DFT results

TiAl2 (space group Cmmm), Li substituting for Al (site 1 of 3), 1 in 24 by r2SCAN+rVV10 -> DOS within ~0.4 eV of EF 0.480 states/eV per atom
AgGaO2 (space group Pna21), Ge substituting for Ga, 1 in 8 by DFT-HSE06 -> calculated max. energy gap near EF 1.547 eV, calculated energy gap between occupied and unoccupied states 0.000 eV [lab value: undoped AgGaO2 (β, cristobalite structure, Pna21): band gap 2.18 eV]
In2Ge2O7 (space group Fd-3m, #227), As_O center (4-fold site), 1 of 28 replaced by DFT (LDA) -> net magnetic moment of the simulation cell (spin only) 1 Bohr magnetons, highest spin magnetic moment among all atomic sites 0.327 Bohr magnetons
NaCl-type InAs, neutral Fe_i center, 32-site supercell, μ_In at the In-rich limit by DFT-r2SCAN (remark: doubtful) -> energy of formation -0.56 eV
ordered Zr3Mo0.5W0.5N6 (space group Cm, #8) by PET-OMat-S (machine-learned potential) -> transverse acoustic velocity vT in polycrystalline form 3.415 km/s, ΘD (elastic) 488.3 K
YRuIrSi2 (space group I-4m2, #119), neutral Vac_Y center, supercell size: 25 atoms, reference: pure elements by DFT-r2SCAN -> energy of formation 4.98 eV
Au8Ag3In2 (space group Cmmm), neutral H interstitial, 26-atom cell by DFT-HSE06 -> DOS within ~0.4 eV of EF 0.257 states/eV per atom
YHBrI (space group P63mc, #186), Cl_Br center, 1 of 8 replaced by GW (G₀W₀@r2SCAN) -> calculated max. energy gap near EF 4.875 eV, calculated energy gap between occupied and unoccupied states 4.875 eV